DFT results

BaCo4Sb2O12 (space group I4/m), at 300 K; r²SCAN+U; frequency ω at which the normalized cumulative κL reaches 50%: 71 cm-1; frequency ω at which the normalized cumulative κL reaches 90%: 250 cm-1